First-principles data

[RPA+ on r2SCAN's orbitals] corundum Al2O3, diffusion of interstitial Fe, q = +3, unpaired electrons: 1 (remark: 1 of the search's elastic bands or relaxations gave no result, which could hide a lower path; If the spin changes on the way, to 3 unpaired electrons, the barrier in r2SCAN in the smaller cell could be as low as 3.35 eV; If the spin changes on the way, to 5 unpaired electrons, the barrier in r2SCAN could be as low as 2.87 eV; In HSE06 the form with 5 unpaired electrons is 0.38 eV lower, and its own barrier is 2.80 eV; this method missed its lab check): [0 0 1] migration barrier = 3.83 eV
[DFT (r2SCAN)] Cu2InAlSe4 (101) surface (I-4), Cu termination above Se, from the bulk band edges: E_vac − E_CBM = 4.5 eV
[r2SCAN with HSE06 band edges] La3AgSiS7 (P63), substitutional Co on the La site (remark: further charges may be stable): number of unpaired electrons in the +2 charge state = 2, number of unpaired electrons in the -1 charge state = 3, number of unpaired electrons in the -2 charge state = 2
[hybrid DFT (HSE06)] matlockite-type NdOCl, interstitial H atom (remark: 4f levels left out): charge-state transition level (-/+) referenced to the VBM = 4.06 eV, charge-state transition level (-/+) under the CBM = 2.00 eV
[hybrid DFT (HSE06)] SrSiO3 (Pm-3m), substitutional La on the Sr site: charge-state transition level (0/+) referenced to the VBM = 4.70 eV, charge-state transition level (0/+) under the CBM = 0.01 eV
[DFT (r2SCAN)] 3C-SiC (F-43m), B on C's site next to N on C's site: charge-state transition level (0/+) referenced to the VBM = 0.06 eV
[hybrid DFT (HSE06)] HfS2 (Fd-3m), Fe on Hf's site (remark: further charges may be stable): charge-state transition level (+/3+) referenced to the VBM = 0.11 eV, charge-state transition level (+/3+) under the CBM = 1.32 eV, charge-state transition level (-/+) referenced to the VBM = 0.20 eV, charge-state transition level (-/+) under the CBM = 1.23 eV, charge-state transition level (2-/-) referenced to the VBM = 1.10 eV, charge-state transition level (2-/-) under the CBM = 0.33 eV
[r2SCAN with HSE06 band edges] In2S3 (I41/amd), Fe on In's site, site 16h at 0 0.02 0.67: number of unpaired electrons in the +3 charge state = 2, number of unpaired electrons in the 0 charge state = 5